Computed values

Q: What does DFT (r2SCAN) give for ZrFe<sub>2</sub>Ga (Fm-3m, cubic)?
A: The E<sub>f</sub> is -0.1 eV/atom.

Q: What does MACE-MPA-0+D3(BJ) (machine-learned potential) give for CdIn<sub>2</sub>SiO<sub>6</sub> (R3, rhombohedral)?
A: The E<sub>f</sub> is -2.0 eV/atom.

Q: What does DFT (r2SCAN) give for GdSiO (C2/m)?
A: The E<sub>f</sub> is -2.3 eV/atom.

Q: What does DFT (PBEsol) give for LaNi<sub>3</sub>Ag<sub>2</sub> (Cmmm, orthorhombic)?
A: The E<sub>f</sub> is -0.2 eV/atom.

Task: estimate the hybrid DFT (HSE06) result for CaCdOSe (P6<sub>3</sub>mc, hexagonal) (remark: doubtful: it includes the strain energy of another functional's geometry).
Answer: E<sub>f</sub> -1.7 eV/atom

Task: estimate the DFT (r2SCAN) result for TiV<sub>3</sub>Mo<sub>2</sub>C<sub>3</sub> (P3m1, trigonal).
Answer: E<sub>f</sub> -0.5 eV/atom

Task: estimate the AM05 result for Mg<sub>4</sub>LaAg (P4/mmm, tetragonal).
Answer: E<sub>f</sub> -0.1 eV/atom

Q: What does DFT (LDA) give for Sc3BiSe4Cl4 (Cm) (remark: doubtful: it includes the strain energy of another functional's geometry)?
A: The E<sub>f</sub> is -1.7 eV/atom.

Q: What does RPA@r2SCAN give for ScZrRuPt (F-43m, cubic)?
A: The E<sub>f</sub> is -0.9 eV/atom.

Task: estimate the PET-MAD-S 1.6 (machine-learned potential) result for Ga<sub>2</sub>AlAsBi<sub>2</sub> (P3m1, trigonal).
Answer: E<sub>f</sub> -0.1 eV/atom

Task: estimate the DFT (r2SCAN) result for RbAu<sub>3</sub>S<sub>2</sub> (P-3m1, trigonal).
Answer: E<sub>f</sub> -0.5 eV/atom

Q: What does SCAN give for Sn<sub>6</sub>SiO<sub>8</sub> (F-43m, cubic) (remark: doubtful: it includes the strain energy of another functional's geometry)?
A: The E<sub>f</sub> is -1.7 eV/atom.

Task: estimate the MACE-MPA-0 (machine-learned potential) result for Ba<sub>2</sub>LaAsO<sub>6</sub> (C2/m, monoclinic).
Answer: E<sub>f</sub> -2.7 eV/atom

Task: estimate the MS2 result for Li2Nb2Se3S (P3m1).
Answer: E<sub>f</sub> -1.2 eV/atom

Q: What does MACE-MPA-0 (machine-learned potential) give for Ni2Al (Cmc21)?
A: The E<sub>f</sub> is -0.4 eV/atom.

Q: What does hybrid DFT (HSE06) give for InBiS<sub>2</sub> (P2/c, monoclinic) (remark: doubtful: it includes the strain energy of another functional's geometry)?
A: The E<sub>f</sub> is -0.4 eV/atom.